{"formula": "SrCaNI", "sg": "P63mc", "xc": "hybrid DFT (HSE06)", "calculated lowest direct bandgap [eV]": 3.202}
{"formula": "MgCdZn3S5", "sg": "R3m", "xc": "r2SCANh", "calculated lowest direct bandgap [eV]": 2.913}